Computed values

| Crystal | System | Theory | Remark | Common logarithm of the uptake-rate ratio hydroxylated SiGe/SiO<sub>2</sub> at 150 °C | Common logarithm of the uptake-rate ratio hydroxylated SiGe/SiO<sub>2</sub> at 250 °C | Common logarithm of the uptake-rate ratio hydroxylated SiGe/SiO<sub>2</sub> at 350 °C |
|---|---|---|---|---|---|---|
| Si0.5Ge0.5(100), with OH on each dimer's Si and H on its Ge, on alternate sides of the row versus amorphous SiO2 with 4.1 OH per nm² | initial uptake of HfCl4 with no inhibitor, gas-phase precursor at a pressure of 10 Pa | transition-state theory on rev-vdW-DF2//r2SCAN+rVV10 (no better than guessing on published processes) | this method missed its lab check on sticking probabilities; first steps on ideal surfaces, not a film's selectivity; one patch of a glass that a learned potential made; the slab has a lower form; this approach missed its lab check on selectivity | 0.0 | -0.1 | 0.0 |